Calculated properties

At the HSE level, Pb2CdSnTe4 in R-3m, #166 shows a calculated E_gap of 0.55 eV.
At the PET-OMat-S (machine-learned potential) level, Ta5Al in Cmmm, #65 shows a Hill shear modulus of 50.58 GPa, a Hill Young's modulus E_H of 138.3 GPa, an isotropic Poisson ratio (VRH) of 0.367, a polycrystalline P-wave velocity of 4.085 km s⁻¹, a transverse elastic wave velocity in the polycrystal of 1.872 km s⁻¹ and a θ_D from the mean sound velocity of 240.2 K.
At the GFN1-xTB (tight binding) level, InGa3N4 in R3m, #160 (remark: without LO-TO splitting) shows a top zone-centre optical mode of 510 cm^-1.
At the r²SCAN level, ScHfCu2 in I4/mmm, #139 shows a V/N of 16.8 Å3/atom.
According to GGA-PBEsol, HfZrGa in P4/nmm, #129 has an elastic stiffness c33 of 238.5 GPa, an elastic stiffness c44 of 45.57 GPa, an isotropic Poisson ratio (VRH) of 0.319, a polycrystalline P-wave velocity of 4.310 km s⁻¹, a transverse elastic wave velocity in the polycrystal of 2.220 km s⁻¹ and a θ_D from the mean sound velocity of 273.6 K.
At the DFT-LDA level, VCu4 in C2/m, #12 (remark: not the ground state; doubtful: it includes the strain energy of another functional's geometry) shows an enthalpy of formation of 0.15 eV per atom.
At the GGA-PBEsol level, HfTi4MoN6 in P4/mmm, #123 (remark: without LO-TO splitting) shows a top zone-centre optical mode of 634 cm^-1.
At the GGA-PBEsol level, NaCu2 in Fd-3m (remark: without LO-TO splitting) shows a top zone-centre optical mode of 251 cm^-1.
At the GGA-PBEsol level, ScHfRuCo in F-43m, #216 shows an intrinsic resistivity at 300 K of 7.1 μΩ cm.
According to DFT-LDA, Sc3Cu2Al in P4/mmm, #123 has a calculated E_gap of 0.00 eV.
According to GGA-PBEsol, Li2ZnSnSeTe3 in Cm, #8 has an orientationally averaged effective hole mass (harmonic average) of 0.425 m₀, a Hill shear modulus of 12.05 GPa, a Hill Young's modulus E_H of 32.03 GPa, an isotropic Poisson ratio (VRH) of 0.329 and a polycrystalline P-wave velocity of 3.143 km s⁻¹.
At the GGA-PBEsol level, BaLaSn2O6 in Fm-3m, #225 shows a bulk modulus B_0 of 133 GPa.